compound & symmetry & case & method & remark & result & measured \\
\hline
gallium(II) sulfide & - & 2D sheet & GGA-PBEsol & - & ionization energy 6.25 eV & - \\
V$_{2}$S$_{2}$SeTe & P3m1, No. 156 & Sc on the vanadium site (next to 3 Se and 3 Te), dopant: Sc, 25% & GGA-PBE & - & density of states within about 0.4 eV of the Fermi energy 0.542 states/eV per atom; degree of spin polarisation around E$_{F}$ -23.65 %; total magnetization of the cell 2.4 μB; maximum spin magnetic moment on a single atom 0.860 μB & - \\
GaScO3 & R32 & - & GGA-PBE & - & computed band gap E$_{g}$ 3.90 eV & - \\
WSiGe(010) slab & Cmmm, No. 65 & 11.9 Å thin film & RPBE & - & density of states within about 0.2 eV of the Fermi energy 0.434 states/eV per atom & - \\
Ca$_{2}$Ni$_{6}$P$_{5}$ (calcium nickel phosphide) & I4/mmm, No. 139 & - & PET-OMat-S (machine-learned potential) & - & modulus of rigidity (Hill average) 69.22 GPa; VRH Young's modulus 175.7 GPa; C$_{11}$ 232.4 GPa; C$_{12}$ 64.55 GPa; C$_{13}$ 82.22 GPa; C$_{33}$ 218.8 GPa & - \\
Cu-Al compound CuAl$_{6}$ & C2/m, No. 12 & neutral vacancy on the Al sublattice (next to 10 Al and 2 Cu), Cu-rich case, periodic cell with 28 atoms & SevenNet-l3i5 (machine-learned potential) & - & formation energy E$_{f}$ 0.27 eV & - \\
SnPtSe$_{4}$ (tin platinum selenide) & P2/m, No. 10 & Zr on the Sn site, on 1 of 4 sublattice sites & r²SCAN+rVV10 & doubtful: it includes the strain energy of another functional's geometry & substitution energy -2.49 eV & - \\
orthorhombic tridymite (silicon dioxide) & C222$_{1}$, No. 20 & (110) surface plane, 13.2 Å thin film & PBE+D3 & - & EA 5.04 eV & SiO2 (phase not stated): electron affinity = 0.9 eV \\